{"formula": "Pt₃Si", "sg": "Pnma, #62", "case": "DFT-r2SCAN optimised structure, c0 < a0 < b0", "xc": "PBEsol + Boltzmann transport with a constant mean free path", "remark": "the same calculation in r2SCAN missed its lab check; a component's sign depends on the scattering that is assumed", "ordinary weak-field Hall coefficient at 295 K (negative if electron-like) (field along a) [×10⁻¹⁰ m³/C]": 4.50, "ordinary weak-field Hall coefficient at 295 K (negative if electron-like) (field along b) [×10⁻¹⁰ m³/C]": 1.02, "ordinary weak-field Hall coefficient at 295 K (negative if electron-like) (field along c) [×10⁻¹⁰ m³/C]": 10.7, "ordinary weak-field Hall coefficient at 295 K (negative if electron-like) (averaged over directions) [×10⁻¹⁰ m³/C]": 5.39}
{"formula": "C₂H₄ adsorbed on the Ir(111) surface precovered with 3.9 × 10^14 CH₃C/cm²", "case": "1.03 nm² of surface per periodic cell", "xc": "optB88-vdW//rev-vdW-DF2", "remark": "the same calculation in rev-vdW-DF2 missed its lab check on clean surfaces", "adsorption energy (negative if bound) [eV]": -1.12, "change in adsorption energy from the clean surface (positive if weaker) [eV]": 0.23}
{"formula": "gaseous IrF(CO)2", "case": "name: dicarbonylfluoroiridium", "xc": "ωB97X-D3(BJ)", "zero-point energy [eV]": 0.532, "lowest harmonic wavenumber [cm-1]": 28, "highest harmonic wavenumber [cm-1]": 2192}
{"formula": "beta-gallium oxide", "case": "tellurium substituting for oxygen (Te_O), O sublattice position coordinated by 3 Ga atoms, mean separation 1.91 Å, total spin magnetization 1 μB (charge state +5), 0 μB (charge state +4)", "xc": "DD-r2SCAN", "remark": "it has rearranged away from the named sites; one charge is never the lowest (negative U); the same atoms are lower as another defect; an unsure charge correction; such barriers missed their lab check, and real ones can be far lower", "Marcus capture barrier (electron capture at charge +5) [eV]": 1.03}
{"formula": "gas-phase dissociative ionization e⁻ + SbH2Et → SbHEt + H⁺ + 2 e⁻", "xc": "CCSD(T)//ωB97X-D3(BJ)", "remark": "not checked against measurements", "thermochemical threshold energy at 0 K [eV]": 16.41}
{"formula": "dissociation of adsorbed SiH₂OH into SiHOH* and H* on Si-terminated Mo₅Si₃(110)", "xc": "rev-vdW-DF2", "Si-H distance in the transition state (breaking bond) [Å]": 1.86, "magnitude of the transition state's imaginary frequency (rigid slab) [cm-1]": 180, "net Bader charge on the adsorbate in the transition state [e]": -0.08, "zero-point correction to the forward barrier [eV]": -0.07}
{"formula": "gas-phase oxidative addition Rh(acac)(cod) + HCl → RhH(acac)(cod)Cl", "case": "acac: acetylacetonate, cod: 1,5-cyclooctadiene", "xc": "ωB97X-D3(BJ)", "remark": "a species has a lower, rearranged form", "Cl-H distance (broken bond, in the product) [Å]": 2.62, "Cl-H Mayer bond order (broken bond, in the product)": 0.00, "Rh-Cl distance (new bond in the product) [Å]": 2.32, "Rh-Cl Mayer bond order (new bond in the product)": 0.88, "Rh-H distance (new bond in the product) [Å]": 1.51, "Rh-H Mayer bond order (new bond in the product)": 0.85}
{"formula": "SiO₂ (amorphous, Si-CH₃ coverage 4.1 nm⁻²)", "case": "F atom (in F2N; bonded to N; one of 2 alike) of reacted NF3 (split into CH3F2N (with CH3 from the slab, with no bond to the surface) and F (on Si)), surface coverage 0.69 nm⁻²", "xc": "r2SCAN ΔSCF on r2SCAN+rVV10 geometries", "remark": "not checked against measurements; one small patch, and a learned potential made the glass; other products may be lower", "core-level F 1s binding-energy shift (relative to F bonded to N in gaseous NF3) [eV]": -2.33, "initial-state part of the F 1s shift (relative to F bonded to N in gaseous NF3) [eV]": -1.26, "final-state (screening) part of the F 1s shift (relative to F bonded to N in gaseous NF3) [eV]": -1.07}